First-principles data

Within GGA-PBEsol, a silicon-for-germanium substitution (Si_Ge) in orthorhombic LaPd2GeSb (space group Cmme, orthorhombic) (1 in 6) is found to have a ΔE_sub of -0.16 eV.
Within MACE-MPA-0 (machine-learned potential), tetragonal HfTaNb2Ni4Si8 (space group I4mm, tetragonal) is found to have a polycrystalline shear modulus in the Voigt-Reuss-Hill approximation of 97.29 GPa, a polycrystalline Young's modulus (Hill) of 244.7 GPa, a Γ-point frequency of the computational cell's topmost phonon branch of 383.2 1/cm, a mixing enthalpy with respect to P4mm HfNbNi2Si4 and P4mm TaNbNi2Si4 of -1.050 meV per atom, a VRH Poisson's ratio of 0.257 and a longitudinal wave speed cL in a polycrystal of 6.370 km s⁻¹.
Within MACE-MPA-0 (machine-learned potential), tetragonal In5PAs4 (space group I4/mmm, tetragonal) is found to have a formation energy from the elements of -0.03 eV/atom.
4H hexagonal elemental silver(10-11) (9.0 Å film) was studied in EAM (force field), where its surface formation energy equals 0.68 J/m^2. Experiment gives Ag (Fm-3m) a mean surface energy of 1.13 J/m².
trigonal Ti8Al2C3N3 (space group P3m1, trigonal) was studied in r²SCAN+D3(BJ)-ATM, where its mean density of states in a window of roughly ±0.4 eV centred on EF equals 0.404 states/eV per atom.
An atomically thin sheet of monoclinic PbCdBr2I2 (space group C2/m, monoclinic) (1 layer) was studied in DFT-LDA, where its ionization energy equals 6.63 eV.
A zinc-for-indium substitution (Zn_In) (next to 4 Po) in triclinic AgIn2Po3At (space group P1, triclinic) (1 in 8) was studied in optB88-vdW (remark: doubtful: it includes the strain energy of another functional's geometry), where its ΔE_sub equals 0.30 eV.
The (10-11) surface of YAlSi2 (space group P-3m1) (16.9 Å film) was studied in GGA-PBEsol, where its E_vac − EF equals 4.24 eV.
Within GGA-PBEsol, cubic Y2RuCo(110) (space group Fm-3m, cubic) (7.1 Å film) is found to have a net magnetization of 0.25 μB per atom.
A neutral titanium vacancy (V_Ti) in tetragonal MgTiCu4 (space group P4/mmm, tetragonal) (24-atom cell) was studied in MS1 (remark: doubtful), where its net magnetic moment of the simulation cell (spin only) equals 1.406 μ_B.
Within PBEsol+DMFT, monoclinic Pt2Co3Ni2Al7 (space group P2/m, monoclinic) is found to have a largest long-lived d-shell local moment in the paramagnetic state of 0.405 μ_B, a maximum equal-time d-shell moment of 1.357 μ_B and a m*/m_band of 1.561.
Within MGGAC, orthorhombic Y2NiP(010) (space group Amm2, orthorhombic) (11.6 Å film) is found to have an E_vac − EF of 3.73 eV.